Computed values

According to DFT (PBEsol), Rh4Sn3Pb5 (P-43m) (+2.4% uniaxial strain along [110]) (remark: without LO-TO splitting) has a highest phonon wavenumber at q = 0 (without LO–TO splitting) of 159 cm^-1.